| crystal | case | method | remark | reactive adsorption energy relative to the gas-phase molecule (negative = exothermic) [eV] |
|---|---|---|---|---|
| NH2 adsorbate on GaN(0001) with H atop three out of four surface Ga atoms | coverage 0.95 per nm², reacted: NH3 (with H from the surface, on Ga) | HSE06-D3//r2SCAN+rVV10 | not checked against measurements; the slab has an unscreened polarization field; other products may be lower | -3.26 |
| hexafluoroacetylacetone (enol) adsorbed on fluorinated bixbyite Y2O3(111), with 3.1 bridging F per nm² | coverage 0.52 per nm², reacted: split into C5HO2F6 (on Y) and H (on O), 1 O-H bond opened | rev-vdW-DF2//r2SCAN+rVV10 | not checked against measurements; other products may be lower | -2.56 |